Crystal, Symmetry, System, Functional, Remark, Result
low-density non-crystalline InGaZnO4 (mass density 5.53 g/cm³), -, "Ga atom (bonded to 4 O at 1.83 to 1.90 Å) (the 4th highest in coupling of 4 such), pristine structure from quench run 2", r2SCAN with semicore states, such values missed their lab check; a learned potential made the glass, ⁷¹Ga C_Q -19.4 MHz
a-HfO2 with an OH site density of 6.7 sites/nm², -, "reaction SiMe2(NMe2)2 → SiMe2(NMe2)* + NMe2* (SiMe2(NMe2)2 = bis(dimethylamino)dimethylsilane), at a gas pressure of 10 Pa, in a 1.19 nm² simulation cell", transition-state theory on optB88-vdW//r2SCAN+rVV10, r2SCAN+rVV10 missed its lab check on sticking probabilities; one patch of a glass that a learned potential made; with estimated vibrations, log10(k/s⁻¹) from the adsorbed state at 250 °C -1.8
SiH4 adsorbed on the clean α-Al2O3(0001) surface, -, "coverage 0.73 per nm², reacted: split into SiH3 (on Al and O) and H (on Al), 1 Si-H bond opened", HSE06-D3//r2SCAN+rVV10, not checked against measurements; other products may be lower, adsorption energy of the reacted state relative to the gas-phase molecule (negative if exothermic) -1.18 eV
IrOCl2⁺ formation from gaseous IrOCl3⁺ by neutral loss of Cl, -, -, ωB97M-V//ωB97X-D3(BJ), not checked against measurements, dissociation energy at 0 K 1.70 eV
interstitial O at the coincidence interface of RuAl(110) with Ti-terminated TiN(111), -, "one solute atom per 1.64 nm², matched at 13:21 surface cells, rotated by 11.3°, TiN strained by 1.7% and -1.2%", RPBE, "the same calculation in r2SCAN missed its lab check; an idealized interface, with no sites tried inside the TiN; the conductor would break within itself first", "change in ideal work of separation per segregant atom, Rice-Wang thermodynamic model, segregant on the TiN fracture surface (negative if embrittling) -2.47 eV"
clean Mo(110), -, "C atom (bonded to 3 H and N; one of 6 alike) of intact adsorbed HfCp(NMe2)3, adsorbate coverage of 0.89 per nm²", RPBE ΔSCF on r2SCAN+rVV10 geometries, not checked against measurements, "C 1s core-level shift (CLS) referenced to C with 3 H and one N as bonded neighbors in the free CpHf(NMe2)3 molecule, corrected by adding the work function of the adsorbate-free surface -0.49 eV"
SF4 on a Si(100)-(2×1) slab whose dimer atoms each carry one Cl, -, "molecular adsorption, coverage 0.85 nm⁻²", r2SCAN+rVV10, "not checked against measurements; at best metastable, as a reacted form is lower in r2SCAN+rVV10", "electronic adsorption energy ΔE_ads, exothermic negative -0.24 eV"
non-crystalline In-Ga oxide of metal composition In:Ga = 1:1, -, "O atom (neighbours Ga at 1.88 Å (which has 4 O), In at 2.05 Å (5 O), In at 2.23 Å (6 O); 2.46 Å from the defect) at an O vacancy (charge +1; the missing O was bonded to 1 In and 2 Ga; nearest metals Ga at 1.7 Å, Ga at 2.0 Å, In at 2.3 Å, In at 3.5 Å and In at 3.5 Å)", LAK on r2SCAN geometries, not checked against measurements; a learned potential made the glass; this form is never the stable one in HSE06, ¹⁷O a_iso -65.9 MHz; principal ¹⁷O hyperfine coupling constant of smallest magnitude -55.2 MHz; intermediate-magnitude ¹⁷O A-tensor principal component -55.7 MHz; ¹⁷O HFC tensor principal value of greatest magnitude -86.7 MHz
amorphous WO3 with 4.1 OH per nm² (a model of tungsten's native oxide), -, "reaction Ru(tmm)(CO)3 → Ru(tmm)(CO)2* + CO (Ru(tmm)(CO)3 = tricarbonyl(trimethylenemethane)ruthenium) at a full inhibitor layer of acetic acid (bound by AcOH + OH* → C2H3O2* + H2O; 3.4 per nm²), less one molecule per cell,, 1.46 nm² cell", rev-vdW-DF2//r2SCAN+rVV10, not checked against measurements; one patch of a glass that a learned potential made; the separated products may be too high, reaction energy from the separated reactants to the separated products 0.98 eV
splitting of adsorbed SiCl3OH into adsorbed SiCl2OH and one chlorine adatom on the silicon-terminated (10-11) plane of hexagonal MoSi2, -, -, r2SCAN+rVV10//rev-vdW-DF2, not checked against measurements, ΔE_r (each adsorbed species calculated separately) -1.24 eV
InP, F-43m, "P vacancy at the (110) antiphase boundary, after a lateral shift from the ideal structure, charge state +1", r²SCAN, not checked against measurements, "E_seg at the site nearest the fault plane, negative for binding -0.613 eV"
non-crystalline Ga-Zn oxide of metal composition Ga:Zn = 1:2, -, "O atom (bonded to 2 Ga and 2 Zn; 3.26 Å from the defect) at an O vacancy holding two H (charge +2; as one H on metal and a hydroxyl; the missing O was bonded to 1 Ga and 3 Zn; nearest metals Ga at 1.9 Å, Zn at 1.9 Å, Zn at 2.1 Å, Zn at 2.8 Å and Zn at 3.3 Å)", LAK on r2SCAN geometries, such values missed their lab check; a learned potential made the glass, nuclear quadrupole coupling constant C_Q of ¹⁷O 1.94 MHz
"K–Y pair (neutral atoms, isolated)", -, "lowest state identified, atoms colliding head-on, vs. initial relative kinetic energy", scalar-relativistic LDA, not checked against measurements, r_min(E = 1000 eV) 0.552 angstrom; r_min(E = 3000 eV) 0.3787 angstrom
wurtzite-type GaN with zinc substituted on 25% and tungsten on 8.33% of the cation sites, -, "relaxed lattice parameters and positions (zero stress), one Ga32Zn12W4N48 SQS, no configurational averaging", r2SCAN+rVV10, "not checked against measurements; the gap is narrow, which makes responses unsure", "static dielectric constant perpendicular to c at fixed strain 12.22; κ_33 (static, fixed strain) 13.29"
substrate-free film of 8 cation planes cut parallel to (100) from a halite-type MgO crystal (Fm-3m), -, "2×2 cell of area 35 Å², 1 O added to each side in a peroxo configuration", one-shot HSE06 on r2SCAN+rVV10 orbitals and geometries, not checked against measurements; the k-mesh can miss a band edge, average bulk-based EA of the two surfaces 0.65 eV
SiH2(OH)⁻ formation through loss of neutral OH in DEA to gaseous SiH2(OH)2, -, -, B2GP-PLYP-D3(BJ)//ωB97X-D3(BJ), not checked against measurements, thermochemical threshold at 0 K 4.52 eV
a-In–Ga–Zn–O with cation ratio In:Ga:Zn = 5:1:6, -, "30 In atoms, pristine structure from quench run 1", r²SCAN, "such values missed their lab check, which had only other elements; a learned potential made the glass", mean absolute ¹¹⁵In quadrupolar coupling constant C_Q over all sites 203 MHz; average magnitude of C_Q(¹¹⁵In) for the 13 In atoms bonded to 5 O 228 MHz; average magnitude of C_Q(¹¹⁵In) for the 15 In atoms bonded to 6 O 172 MHz
β-ZrF4(100), -, "reaction Zr* + pyridine(g) → Zr(py)* (py = pyridine) at a top Zr atom (originally bonded to 6 F), 1.54 nm² cell", r2SCAN+rVV10, not checked against measurements, ΔE_rxn for the ligand-uptake step -1.79 eV
single adatom of Ti on a one-layer-thick MoS2 sheet, -, -, rev-vdW-DF2, "the same calculation in r2SCAN+rVV10 missed its lab check on barriers; a lower route may have been missed; the adatom is metastable, as it's lower once it enters or rearranges the surface; it may sink or react before it hops; assumes that the spin changes freely along the path; functionals disagree on its spin", hopping barrier along the easiest diffusion direction 0.674 eV
adsorbed SiH3 on the Si/Ti-terminated (0001) surface of Ti5Si3, -, simulation cell of 1.44 nm² in the surface plane, optB88-vdW//rev-vdW-DF2, not checked against measurements; its magnetic state may differ from rev-vdW-DF2's; the program warned about an electronic state, "adlayer formation energy per adsorbate at 2.8/nm², with gaseous SiH4 and H2 as reference states -1.64 eV; adlayer formation energy per adsorbate at 3.5/nm², with gaseous SiH4 and H2 as reference states -1.40 eV; adlayer formation energy per adsorbate at 6.3/nm², with gaseous SiH4 and H2 as reference states -0.90 eV"
CuAl2, I4/mcm, "diffusion of interstitial O, ∥ [001] (fastest axis), P_O2 = 1 bar, hypothetical dilute solid solution with no compound formed", r2SCAN + harmonic transition-state theory, "not checked against measurements; beyond the dilute limit, so only a formal value", log10 permeability in atoms/(m·s) at 100 °C 53.3; log10 permeability in atoms/(m·s) at 400 °C 37.5; log10 permeability in atoms/(m·s) at 800 °C 30.2
gaseous IrO2F2⁺, -, cation of: difluorodioxoiridium, ωB97M-V//ωB97X-D3(BJ), -, ground state multiplicity M 1
RuAl, Pm-3m, Cl on Ru's site, r²SCAN, not checked against measurements, "formation energy relative to the most stable Cl site in the extreme Ru-rich limit, where a native defect has zero formation energy 0.30 eV; formation energy relative to the most stable Cl site in the extreme Al-rich limit, where a native defect has zero formation energy 0.00 eV; formation energy relative to the most stable Cl site, at the midpoint of the chemical potential range 0.00 eV"
Cl-decorated O vacancy near the interface of amorphous SiO2 on amorphous InGaZnO4, -, "within non-crystalline InGaZnO4, 0.8 Å from interface no. 1", HSE06, one site in one model, "net spin moment, q = +1 0.00 μ_B; shortest bond distance from the Cl atom, to a neighbouring Si, charge state +1 2.137 angstrom; atomic charge of Cl in the intrinsic atomic orbital basis, charge state +1 -0.17 e"
a-In–Ga–Zn–O with cation ratio In:Ga:Zn = 10:1:1, -, "O atom (bonded to 4 In; 3.06 Å from the defect) at interstitial H (charge +1; as a hydroxyl; nearest metals In at 2.5 Å, In at 2.6 Å, In at 2.6 Å, In at 2.9 Å and In at 3.1 Å)", r²SCAN, "not checked against measurements; a learned potential made the glass; without the cell's charged background, about 0.2 eV higher per unit of positive charge; with the core hole its sign may differ", O 1s BE shift (initial state only) vs. mean O BE of the defect-free film -0.04 eV; initial-state O 1s core-level binding energy shift relative to the same atom in the defect-free structure -0.12 eV
4H-SiC (P63mc) doped with 3.8×10²⁰ cm⁻³ Sn (0.781% of the Si sublattice), -, "periodic supercell, dopant charge state q = 0, h site next to 4 C, undoped r2SCAN cell parameters, site point group 3m, SOC not included", LAK on r2SCAN geometries, "not checked against measurements; another form is close in energy, and other methods may prefer it", "root-mean-square matrix element for electron scattering by dopants, multiplied by the cell volume, at wavevector transfer 1.18 Å⁻¹ and 0.00 eV from the band edge 8 eV Å³"
α-cristobalite SiO2(101) with 4.9 Si-H per nm², -, "reaction Si-H* + SiMe3(NMe2) → Si-NMe2* + SiHMe3 (SiMe3(NMe2) = (dimethylamino)trimethylsilane), 1.63 nm² cell", ωB97M-V//r2SCAN+rVV10 with a CCSD(T) cluster correction, not checked against measurements, ΔE_rxn (separated reactants → adsorbed products) -0.69 eV; reaction energy from the separated reactants to the separated products -0.32 eV; desorption energy of the gaseous by-product 0.37 eV
gaseous NbCl4(NCO)⁺, -, "doublet, cation of: tetrachloro(isocyanato)niobium", ωB97X-D3(BJ), -, zero-point energy 0.524 eV; lowest harmonic vibrational wavenumber 20 cm⁻¹; maximum harmonic vibrational wavenumber 2366 cm⁻¹
"dissociative (e,2e) ionization of gas-phase Mo(CO)2(N2) to CO⁺ and neutral Mo(CO)(N2)", -, -, PBE0-D3(BJ)//ωB97X-D3(BJ), not checked against measurements; a ground state's spin is unsure, thermochemical threshold at 0 K 16.34 eV
gas-phase reaction GeH3Me → GeH2Me + H, -, -, CCSD(T)//PBE0-D3(BJ), -, bond dissociation enthalpy (BDE) at 298 K 358.3 kJ mol⁻¹
a-In–Ga–Zn–O with cation ratio In:Ga:Zn = 1:1:4, -, "O atom (bonded to 2 In and 2 Zn at 1.94 to 2.63 Å), pristine structure from quench run 2", HSE06 on r2SCAN geometries, such values missed their lab check; a learned potential made the glass, nuclear quadrupole coupling constant C_Q of ¹⁷O 3.87 MHz
"monoclinic (P21/c) ZrO2 with Y on 12.5% of the cation sites and compensating vacancies on 3.12% of the O sites, with the dopants filling adjacent cation planes in turn, normal to the polar phase's a axis", -, "supercell of Zr28Y4O62, σ_ij = 0 for all components", r2SCAN+rVV10, -, lattice parameter β of the monoclinic cell 98.8 °; cell volume normalised by the number of cation sites 35.76 Å3